{"formula": "InAl4Sb4P", "sg": "Cm", "xc": "HSE06", "enthalpy of formation [eV/atom]": -0.32}